First-principles data

Compound; Space group; Functional; Result
Zr4BN3; Pm-3m; DFT-PBEsol; volume 12.3 Å³/atom
SnSi6C; Pm; DFT-HSE06; formation energy 0.27 eV/atom